{"formula": "TiAu3Zn2", "sg": "P4/mmm", "xc": "PET-OMat-S (machine-learned potential)", "bulk modulus [GPa]": 116}
{"formula": "Ti2VFe", "sg": "P4/mmm", "xc": "r²SCAN", "bulk modulus [GPa]": 169}
{"formula": "LiAgCu4Ga2S8", "sg": "Amm2", "xc": "PET-OMat-S (machine-learned potential)", "bulk modulus [GPa]": 66}
{"formula": "Ca6Sn2O", "sg": "Fm-3m", "xc": "PBEsol", "bulk modulus [GPa]": 43}
{"formula": "Ta3NbP8", "sg": "P1", "xc": "MACE-MPA-0 (machine-learned potential)", "bulk modulus [GPa]": 154}
{"formula": "HfGaAl", "sg": "P4/nmm", "xc": "LDA", "bulk modulus [GPa]": 126}
{"formula": "Sr2FeAuO6", "sg": "R-3", "xc": "MACE-MPA-0 (machine-learned potential)", "remark": "not the ground state", "bulk modulus [GPa]": 128}
{"formula": "Ta2Pt2AlIn", "sg": "P-4m2", "xc": "HSE06", "bulk modulus [GPa]": 186}
{"formula": "TiTa2WN4", "sg": "P3m1", "xc": "PBEsol", "bulk modulus [GPa]": 348}
{"formula": "Nb7Fe6 μ phase", "xc": "MEAM (force field)", "bulk modulus [GPa]": 183}
{"formula": "LaRhGa3", "sg": "I4mm", "xc": "PBEsol", "bulk modulus [GPa]": 95}
{"formula": "KNaLiRhH6", "sg": "F-43m", "xc": "r²SCAN", "bulk modulus [GPa]": 38}